At the revPBE+D3(BJ) level, monoclinic cesium dihydrogen phosphate (P21/m) (-1.5% biaxial strain in the (001) plane) shows a mean electron effective mass of 0.47 electron masses.
At the PET-MAD-S 1.6 (machine-learned potential) level, Ti3TaSi4 (Pmmm) shows a formation energy of -0.45 eV per atom.
According to SevenNet-l3i5 (machine-learned potential), cubic VNiAs (F-43m) (on the lattice of VNiSb) has a shear modulus (Hill average) of 24.59 GPa, a Young's modulus (Hill average) of 67.99 GPa, an elastic constant C11 of 140.5 GPa, an elastic constant C12 of 74.46 GPa, an elastic constant C44 of 20.15 GPa and a Poisson's ratio (Hill average) of 0.383.
According to r2SCAN+D3(BJ), trigonal PbSiAs2 (P3m1) has a density of states within about 0.2 eV of the Fermi level of 0.066 states/eV per atom.
At the WC level, tetragonal PbCuPF (P4/mmm) shows a density of states within about 0.2 eV of the Fermi level of 0.188 states/eV per atom, a mean Fermi velocity of 10.81 10⁵ m/s, a shear modulus (Hill average) of 31.51 GPa, a Young's modulus (Hill average) of 81.88 GPa, an elastic constant C11 of 82.28 GPa and an elastic constant C12 of 39.40 GPa.
At the LDA (VWN) level, cubic cesium lead bromide shows a mean electron effective mass of 0.19 electron masses.
At the PET-MAD-S 1.6 (machine-learned potential) level, tetragonal MgScSe2I (I-4m2) shows a volume of 29.6 Å³ per atom.
According to PET-MAD-S 1.6+D3(BJ) (machine-learned potential), trigonal HgZnAsI (P3m1) has a formation energy of -0.32 eV per atom.